DFT results

fluorinated β-Ga2O3 (010) surface with an F coverage of 11.6 nm⁻², ligand transfer F* + Hhfac → hfac* + HF, which hands hfac to a top Ga atom (originally bonded to 3 F and 2 O), A = 1.37 nm² per surface cell by HSE06-D3(BJ)//r²SCAN+rVV10 (remark: r2SCAN+rVV10 missed its lab check on barriers; a lower path may exist; the surface is metastable, as it has a lower form) → activation barrier (from the adsorbed state) 0.76 eV, transition-state energy (relative to the separated reactants) -0.50 eV, reverse barrier (from the adsorbed products) 0.65 eV, overall barrier (largest rise from any state to a later one, desorption included) 0.79 eV
clean iridium (111) surface, reaction Ni(CO)4 → Ni(CO)3* + CO* (dissociative adsorption), lateral cell area of 1.02 nm² by rev-vdW-DF2//r²SCAN+rVV10 (remark: r2SCAN+rVV10 missed its lab check on barriers) → activation barrier (from the adsorbed state) 0.03 eV, transition-state energy (relative to the separated reactants) -3.36 eV, reverse barrier 0.51 eV
amorphous SiO2 with a surface OH concentration of 4.1 × 10¹⁴ cm⁻², etch step (*O)3SiF + HF(g) → (*O)2SiF2 + *OH (HF breaking the Si-O back bond, with a neighbouring group of the surface as the proton's relay), 1.45 nm² cell, Si site starting with one 1.59 Å bond to F and 1.60, 1.63 and 1.63 Å bonds to O by RPBE//r²SCAN+rVV10 (remark: r2SCAN+rVV10 missed its lab check on barriers; one patch of a glass that a learned potential made; one site of one small amorphous model; the reference surface relaxed to a lower form; the surface is metastable, as it has a lower form) → activation barrier (from the adsorbed state) 1.88 eV, transition-state energy (relative to the separated reactants) 1.59 eV, reverse barrier 2.79 eV
Cu(111) (clean surface), reaction SiMe3(NMe2) → C5H14NSi* + H* (by C-H scission; SiMe3(NMe2) = (dimethylamino)trimethylsilane), slab cell with a surface area of 0.88 nm² by RPBE//r²SCAN+rVV10 (remark: r2SCAN+rVV10 missed its lab check on barriers) → activation barrier (from the adsorbed state) 0.61 eV, transition-state energy (relative to the separated reactants) 1.36 eV
GaN(0001) with co-adsorbed H on surrounding sites, reaction AlCl3(g) + NH2* → NH(AlCl2)* + HCl(g) (exchange with a surface group; the two bonds swap partners) at a surface Ga atom, three-quarters of the surface atoms H-terminated, an adjacent Ga among them, A = 1.05 nm² per cell by RPBE//r²SCAN+rVV10 (remark: not checked against measurements; no saddle was found; the surface rearranged as it relaxed) → activation barrier (from the adsorbed state) 1.85 eV, overall barrier (largest rise from any state to a later one, desorption included) 1.90 eV
otherwise clean silicon (001)-(2×1) surface, reaction PH2* → PH* + H* (decomposition of an adsorbed fragment; the group's H moves to a surface Si atom that is two bonds from its site, and its P atom bonds to a surface Si atom that is two bonds from its site) at the two atoms of one dimer (Si-PH2 and Ge-H), lateral cell area of 2.36 nm² by RPBE//r²SCAN+rVV10 (remark: r2SCAN+rVV10 missed its lab check on barriers; a bare dimer is flat rather than buckled in some state; a spin crossing wasn't calculated; its electronic state is in doubt) → activation barrier 1.27 eV, reverse barrier 1.26 eV
non-crystalline Ta2O5, reaction Ta-O + HF → Ta-F + H-O of one molecule with one Ta-O bond, for cleavage of one 2.06 Å bond selected for a low transition-state energy, where the attacked Ta has 5 O neighbors and the departing O has 2 Ta neighbors, with an Ta–O–Ta angle of 139° by PBE0-D3(BJ) on r²SCAN+rVV10 geometries (remark: barely checked against measurements; a learned potential made the glass; other bonds change too; probably about 0.2 eV too low, to judge by coupled cluster on molecules; the search is unsure in glasses with a metal; includes the molecule's move from another atom, where it may react more easily; next to no barrier is left with zero-point energy; the attacked bond doesn't fully break) → activation barrier (from the molecule's lowest state beside the bond) 0.04 eV
hydroxylated HfO2 (monoclinic) (-111), 2.3 terminal + 2.3 bridging OH/nm^2, reaction Mo(CO)6 → Mo(CO)5* + CO (neutral ligand's displacement), lateral cell area of 1.31 nm² by ωB97M-V//r²SCAN+rVV10 (remark: not checked against measurements; a more strongly bound state lies off this path; the barrier may be largely the molecule's release from another site) → activation barrier (from the adsorbed state) 1.24 eV, overall barrier (largest rise from any state to a later one, desorption included) 1.24 eV
clean rhodium (111) surface, reaction Hf(NMe2)4 → Hf(NMe2)3* + NMe2* (dissociative adsorption), lateral cell area of 0.99 nm² by r²SCAN+rVV10 (remark: this method missed its lab check on barriers; a higher saddle may lie on the way; crowded by its periodic images; r2SCAN+rVV10's magnetism here may be an artefact) → activation barrier (from the adsorbed state) 0.83 eV, transition-state energy (relative to the separated reactants) -3.24 eV, reverse barrier 0.09 eV, overall barrier (largest rise from any state to a later one) 0.83 eV
amorphous Si3N4 with 4.3 NH2 and 4.3 NH per nm², reaction [C5H7O2]* + Ru(EtCp)(dmpd) → dmpd* + [C5H7O2]Ru(EtCp) (Ru(EtCp)(dmpd) = (2,4-dimethylpentadienyl)(ethylcyclopentadienyl)ruthenium) at a full inhibitor layer of acetylacetone (enol) (bound by Hacac + NH2* → C5H7O2* + NH3; 3.4 per nm²), less one molecule per cell,, 1.16 nm² cell by r²SCAN+rVV10 (remark: not checked against measurements; crowded by its periodic images; from a constrained structure, not a true saddle; its edge-sharing tetrahedra may be unusually reactive; one patch of a glass that a learned potential made; the slab has a lower form) → activation barrier (from the adsorbed state) 7.19 eV
otherwise H-covered Ge(110), reaction SiH4(g) → SiH3* + H* (dissociative adsorption) at two bonded surface atoms (bare Ge and bare Ge), 1.36 nm² cell by RPBE//r²SCAN+rVV10 (remark: r2SCAN+rVV10 missed its lab check on barriers) → activation barrier (from the adsorbed state) 0.85 eV, transition-state energy (relative to the separated reactants) 1.03 eV, reverse barrier 1.80 eV, overall barrier (largest rise from any state to a later one) 1.03 eV
bare W(110), reaction C6H13S* → C6H13* + S* at a full inhibitor layer of hexanethiol (bound by HexSH → C6H13S* + ½ H2; 6.1 per nm²), 1.48 nm² cell by RPBE//r²SCAN+rVV10 (remark: r2SCAN+rVV10 missed its lab check on layers' densities and losses; the reference surface relaxed to a lower form) → activation barrier 0.61 eV